Simulation summary

gaseous ScCl2I, name: dichloroiodoscandium by ωB97M-V//ωB97X-D3(BJ) => change in the cation's energy on relaxing from the neutral's geometry -0.41 eV, change in the anion's energy on relaxing from the neutral's geometry -0.31 eV
two-atom system of uncharged H and S in free space, most stable electronic state found, E = 0 for the dissociated atoms by scalar-relativistic r²SCAN (remark: not checked against measurements) => interaction energy (0.6 Å apart) 33.49 eV, interaction energy (0.7 Å apart) 17.46 eV, interaction energy (0.8 Å apart) 7.951 eV, interaction energy (0.9 Å apart) 2.359 eV, interaction energy (1 Å apart) -0.857 eV, interaction energy (1.1 Å apart) -2.622 eV
Pt in place of one Si atom 2.7 Å below the Si-terminated hexagonal MoSi2(10-11) surface by RPBE on rescaled rev-vdW-DF2 geometries (remark: the same calculation in rev-vdW-DF2 missed its lab check on pure metals) => substitution energy (Pt taken from solid Pt, Si returned to solid Si) 0.86 eV, segregation energy (from the like site 4.5 Å deep, negative if this site is favored) -0.40 eV
amorphous oxide with a metal composition of In:Ga:Zn = 5:1:3, Zn atom (bonded to 5 O; to 4 O without the defect; 2.87 Å from the defect) at an O vacancy holding one H (charge -1; as H on metal; the missing O was bonded to 1 Ga and 2 Zn; nearest metals In at 1.6 Å, In at 1.8 Å, Zn at 1.9 Å, Zn at 3.5 Å and In at 3.6 Å) by LAK on r²SCAN geometries (remark: such values missed their lab check; a learned potential made the glass; it may ionize in a larger cell; metals trap two of the electrons, and in HSE06 such forms are almost never as stable as charge +1) => quadrupole coupling C_Q of ⁶⁷Zn 17.8 MHz
hydroxylated anatase TiO₂ (001) facet with 4.7 singly coordinated OH groups per nm², surface Ti atom (bonded to 5 O, and to Cl of the adsorbate; 1.6 Å below the adsorbate-free surface's top heavy atom) beside the adsorbed product of the step O-H* + TiCl4 → O-TiCl3* + HCl, surface concentration Γ = 0.78 nm⁻² by r²SCAN ΔSCF on r²SCAN+rVV10 geometries (remark: its lab check passed, but had no case like this; the real surface's full reconstruction is left out; its calibration, in a metal, may not carry over; the product may have lower forms; less sure for a transition metal in a compound) => core-level Ti 2p3/2 binding energy (from the vacuum level of the adsorbate-free surface, calibrated to one measured line) 463.44 eV
the gas-phase dissociative ionization e⁻ + BH(NMe3) → BH⁺ + NMe3 + 2 e⁻ by CCSD(T)//ωB97X-D3(BJ) (remark: not checked against measurements; a ground state's spin is unsure) => thermochemical threshold energy at 0 K 10.84 eV
gaseous ZnCl(OiPr), name: chloro(isopropoxo)zinc by r²SCAN-D4//ωB97X-D3(BJ) (remark: not checked against measurements; the ion is at best metastable) => adiabatic ionization energy 9.14 eV
hexafluoroacetylacetone (enol) adsorbed on α-cristobalite SiO2(101) with 4.9 single silanols per nm², coverage 0.61 per nm², intact by r²SCAN+rVV10 (remark: this method missed its lab check) => adsorption energy (negative if bound) -0.74 eV
Ti at the symmetric [1-100] tilt grain boundary with (11-23) boundary plane in hcp Ru, 1 solute atom per 0.83 nm² by r²SCAN (remark: not checked against measurements; the host has moments that may be an artifact) => free-surface segregation energy from a substitutional site in bulk Ru (negative if bound) (solute at its most stable site on either fracture surface) -0.75 eV
Al1 Mo3 (space group Pm-3n, No. 223), N at an interstitial site (Nᵢ) by GGA-PBEsol (remark: not checked against measurements) => formation energy relative to that of N's most stable site (extreme Mo-rich limit, where a native defect costs no energy) 0.00 eV, formation energy relative to that of N's most stable site (extreme Al-rich limit, where a native defect costs no energy) 0.00 eV, formation energy relative to that of N's most stable site (chemical potentials midway between their two extremes) 0.00 eV
amorphous oxide with a metal composition of In:Ga:Zn = 1:3:2, O atom (bonded to 3 Ga and 1 Zn; to 2 Ga and 1 Zn without the defect; 3.16 Å from the defect) at an O vacancy holding one H (charge +1; as H on metal; the missing O was bonded to 1 In and 2 Ga; nearest metals Ga at 1.8 Å, In at 2.1 Å, Ga at 2.8 Å, Ga at 3.2 Å and Ga at 3.2 Å) by r²SCAN (remark: not checked against measurements; a learned potential made the glass; without the cell's charged background, about 0.2 eV higher per unit of positive charge; with the core hole its sign may differ) => initial-state O 1s binding-energy shift (relative to its element's mean in the defect-free film) 0.18 eV, initial-state O 1s binding-energy shift (relative to the same atom without the defect) -0.13 eV
(0001)-oriented wurtzite Al₀.₆₇Sc₀.₃₃N between short-circuited niobium-terminated NbN(111) electrodes, single-domain film of 8 cation layers, zigzag-chain ordering of the minority cation, abrupt interfaces, rocksalt NbN coherently strained to the film by PBEsol on r²SCAN+rVV10 geometries (remark: the same calculation in r2SCAN+rVV10 missed its lab check; the electrode is strained by up to 5.0%; a band edge may be pinned at the Fermi level; includes any change in the interface's bonding) => change in the electron barrier on polarization switching (pointing away from the electrode minus toward it) 0.59 eV
H at an interstitial site in amorphous In-Zn oxide (In:Zn = 1:1 at. ratio), 162-atom supercell, sample 4, EF at the CBM, referenced to ½H₂ by r²SCAN (remark: a learned potential made the glass; not checked against measurements) => formation energy at the most stable site (charge -1, counting only the hydride at -1) 0.96 eV
bare α-Al₂O₃(0001) slab, ordered monolayer of the amine C12H27N (R-NH2 → RNH2*, R = dodecyl) by BEEF-vdW on rev-vdW-DF2 geometries (remark: not checked against measurements; a small difference, which magnifies errors) => reaction energy per added molecule (on going from 2.56 to 3.41 per nm², negative if favourable) -1.7 eV, reaction energy per added molecule (on going from 3.41 to 5.11 per nm², negative if favourable) -0.9 eV
an isolated pair of neutral Y and Sb atoms, lowest electronic state found, spin-unrestricted by scalar-relativistic PBE0 (remark: unlike r2SCAN's) => net number of unpaired spins (0.45 Å apart) 2, net number of unpaired spins (1.6 Å apart) 0.00
HfO₂ in the monoclinic P21/c phase with cation-site fractions of 12.5% Gd and 6.25% Ce and a compensating O-site vacancy fraction of 3.12%, no applied stress, one SQS realization with cell contents Hf₂₆Gd₄Ce₂O₆₂ by GGA-PBEsol (remark: not checked against measurements) => shortest edge of the pseudocubic cell 5.194 Å, middle edge of the pseudocubic cell 5.206 Å, longest edge of the pseudocubic cell 5.356 Å